Simulation summary

When a free-standing 2D crystal of Zn2In2S5 (space group R3m, #160) (1L nanosheet) is calculated with rVV10, the formation energy from the elements is -0.65 eV/atom.

We ran HSE06 hybrid DFT on ZrMnZn2Cu2 (space group Imm2, #44) (remark: doubtful: it includes the strain energy of another functional's geometry) and found that its formation energy from the elements is -0.12 eV/atom.